Calculated properties

1. R-stacked bilayer of trigonal prismatic WS$_2$ with the top-layer anions directly above the bottom-layer metal atoms, compressive normal stress of 8 GPa across the layers, letters run bottom to top, capital letters denote anions: HSE06-D3(BJ) on r2SCAN+rVV10 geometries (remark: not checked against measurements) ΔV (top vacuum − bottom vacuum) -136.0 mV
2. antiparallel ZrS$_2$/GaSe heterobilayer with AbbA CbA stacking (ZrS$_2$ on top), stacking written from the bottom layer up, anion sites capitalized, lattice mismatch fully accommodated by strain: HSE06-D3(BJ) on r2SCAN+rVV10 geometries (remark: not checked against measurements) ΔV (top vacuum − bottom vacuum) -16.8 mV